SCAN+rVV10 predicts that the (001) surface of Zn2ZrF8 in C2/m (8.5 Å film) (remark: doubtful: it includes the strain energy of another functional's geometry) has a surface formation energy of 0.28 J m-2.
EAM (force field) predicts that the (110) surface of Pt4Au5 in I4/mmm (6.0 Å film) has a surface formation energy of 1.26 J m-2.
PET-OMat-S (machine-learned potential) predicts that a Co$_{2}$PtNi$_{3}$(010) slab in Amm2, No. 38 (7.7 Å film) has a surface formation energy of 2.25 J m-2.
r²SCAN predicts that a Nb$_{2}$W$_{2}$Mo(110) slab in Fmm2, No. 42 (9.1 Å film) has a surface formation energy of 3.14 J m-2.
GGA-PBEsol predicts that a SrMg$_{2}$O$_{3}$(010) slab in Immm, No. 71 (8.3 Å film) has a surface formation energy of 1.00 J m-2.
r²SCAN predicts that the (001) surface of FeAl in Imma (16.3 Å film) has a surface formation energy of 1.68 J m-2.
PBEsol+D3(BJ) predicts that an Al$_{2}$BP$_{2}$As(11$\bar{2}$0) slab in P3m1, No. 156 (3.7 Å film) (remark: doubtful: it includes the strain energy of another functional's geometry) has a surface formation energy of 1.00 J m-2.
HSE gives a Tl$_{2}$HgBr$_{4}$(001) slab in C2/m, No. 12 (7.7 Å film) a surface formation energy of 0.03 J m-2.
DFT-LDA gives a TiSiGe(001) slab in P2/c, No. 13 (4.2 Å film) (remark: doubtful: it includes the strain energy of another functional's geometry) a surface formation energy of 2.00 J m-2.
r²SCAN predicts that a Ga$_{2}$Al$_{2}$NP$_{3}$(010) slab in Cm, No. 8 (9.1 Å film) (remark: doubtful: the cell isn't fully relaxed) has a surface formation energy of 0.78 J m-2.
MS0 gives the (110) surface of Ti4MoIr5 in P4/mmm (8.1 Å film) (remark: doubtful: it includes the strain energy of another functional's geometry) a surface formation energy of 2.72 J m-2.
AM05 predicts that a Sr$_{3}$SeTe$_{2}$(001) slab in Immm, No. 71 (13.8 Å film) (remark: doubtful: it includes the strain energy of another functional's geometry) has a surface formation energy of 0.58 J m-2.
r²SCAN predicts that the (10-10) surface of Mg6ZnIn2 in P-62m (14.0 Å film) has a surface formation energy of 0.68 J m-2.
optB86b-vdW gives an ordered InP$_{0.5}$As$_{0.5}$(010) slab in Pmc2$_{1}$, No. 26 (14.6 Å film) (remark: doubtful: it includes the strain energy of another functional's geometry) a surface formation energy of 0.57 J m-2.
PET-OMAD-S (machine-learned potential) gives the (001) surface of Pd3Se4 in C2/m (11.1 Å film) a surface formation energy of 1.08 J m-2.
HSE gives the (100) surface of ZrNi2Si2 in P4/nmm (3.8 Å film) (remark: doubtful: it includes the strain energy of another functional's geometry) a surface formation energy of 1.98 J m-2.
optB88-vdW predicts that an Y$_{3}$Zn$_{2}$Si$_{4}$(001) slab in C2/m, No. 12 (15.7 Å film) (remark: doubtful: it includes the strain energy of another functional's geometry) has a surface formation energy of 1.23 J m-2.
GGA-PBEsol gives a Ti$_{6}$GeSi$_{2}$(10$\bar{1}$0) slab in P$\bar{6}$2m, No. 189 (5.9 Å film) a surface formation energy of 2.61 J m-2.
HSE gives a V$_{7}$Cr(100) slab in I4/mmm, No. 139 (6.2 Å film) (remark: doubtful: it includes the strain energy of another functional's geometry) a surface formation energy of 2.82 J m-2.
r²SCAN predicts that a HfTi$_{5}$Ga$_{6}$(001) slab in Immm, No. 71 (17.9 Å film) has a surface formation energy of 1.60 J m-2.
vdW-DF3-opt1 gives a BaRh$_{2}$GeP(100) slab in I4mm, No. 107 (4.0 Å film) (remark: doubtful: it includes the strain energy of another functional's geometry) a surface formation energy of 1.34 J m-2.
MS-PBEl gives the (100) surface of WPt3 in Pmmn (4.5 Å film) (remark: doubtful: it includes the strain energy of another functional's geometry) a surface formation energy of 2.01 J m-2.
vdW-DF3-opt1 gives a Zr$_{4}$Cu$_{3}$(101) slab in I4/mmm, No. 139 (12.7 Å film) (remark: doubtful: it includes the strain energy of another functional's geometry) a surface formation energy of 2.19 J m-2.
MACE-MPA-0 (machine-learned potential) predicts that an ordered Mg$_{0.5}$Zn$_{0.5}$O(100) slab in Pmma, No. 51 (10.6 Å film) has a surface formation energy of 0.70 J m-2.
r²SCAN gives a Sc$_{4}$FeZn$_{3}$(110) slab in P4/mmm, No. 123 (6.8 Å film) (remark: doubtful) a surface formation energy of 1.38 J m-2.
r2SCAN+SOC predicts that a Ba$_{2}$Sr$_{3}$Pd(100) slab in Immm, No. 71 (8.8 Å film) (remark: doubtful: it includes the strain energy of another functional's geometry) has a surface formation energy of 0.46 J m-2.
BEEF-vdW predicts that the (110) surface of CrRuIrGa in F-43m (6.3 Å film) (remark: not the ground state; doubtful: it includes the strain energy of another functional's geometry) has a surface formation energy of 2.20 J m-2.
r²SCAN predicts that the (11-20) surface of MgYPt2Si2 in P-3m1 (6.3 Å film) has a surface formation energy of 1.55 J m-2.
WC predicts that the (101) surface of La2Cu2Ga in P4/mbm (3.5 Å film) (remark: doubtful: it includes the strain energy of another functional's geometry) has a surface formation energy of 1.33 J m-2.
r2SCAN+SOC predicts that the (11-20) surface of TiNb3C2P2 in P3m1 (8.1 Å film) (remark: doubtful: it includes the strain energy of another functional's geometry) has a surface formation energy of 2.61 J m-2.
HSE03 predicts that a Nb$_{5}$Sn(100) slab in Cmmm, No. 65 (6.9 Å film) (remark: doubtful: it includes the strain energy of another functional's geometry) has a surface formation energy of 2.23 J m-2.
r²SCAN gives a Ba$_{2}$AgCu(010) slab in P2$_{1}$/m, No. 11 (4.6 Å film) a surface formation energy of 0.46 J m-2.